First-principles data

Task: estimate the RPBE result for O diffusion along the coincidence interface of Ru(0001) with O-terminated α-quartz SiO2(0001) (matched at 13:4 surface cells, rotated by 13.9°, SiO2 strained by -0.9% and -0.9%) (remark: the same calculation in r2SCAN missed its lab check; an idealized interface; some host atoms leave their sites in the lowest form).
Answer: energy of interstitial O above the most favourable O configuration there 0.00 eV

Q: What does r2SCAN give for O diffusion along the (10-12)[1-210] symmetric tilt grain boundary in hcp Ti (remark: this method missed its lab check; the host has moments that may be an artifact; not relaxed in its magnetic state)?
A: The energy of interstitial O above the most favourable O configuration there is 0.00 eV.